First-principles data

barium metasilicate [C2/c] / r2SCAN / largest ωLO among the polar modes: 1118 1/cm
BaNd2BeO5 [P2_1/c] / r2SCAN / largest ωLO among the polar modes: 840 1/cm
HfP2O6F2 [P-3m1] / r2SCAN and r2SCAN+rVV10 / largest ωLO among the polar modes: 1298 1/cm
YScIn2O6 [R3] / r2SCAN / largest ωLO among the polar modes: 641 1/cm
Ba2AsF7 [C2/c] / r2SCAN / largest ωLO among the polar modes: 594 1/cm
CaMg5S6 [C2/m] / r2SCAN / largest ωLO among the polar modes: 406 1/cm
germanium diarsenide [Pbam] / r2SCAN and r2SCAN+rVV10 / largest ωLO among the polar modes: 300 1/cm
Ba2Sc2O5 [Pbam] / r2SCAN / largest ωLO among the polar modes: 730 1/cm